## MgAg2Cu intermetallic, slab model of the (100) surface, about 10 Å thick ({110} on the underlying tetragonal axes), with Au for the outermost Ag
hybrid DFT (HSE06) results
computed energy band gap: 0.00 eV

## ScRuNiSi2 (I-4m2)
HSE12s results
computed energy band gap: 0.00 eV

## Al4GaN3As2 (P1)
hybrid DFT (HSE06) results
computed energy band gap: 1.87 eV

## CaY2Zn2 intermetallic (P4/mbm), (100) slab, 12.3 Å film
DFT (LDA) results
computed energy band gap: 0.00 eV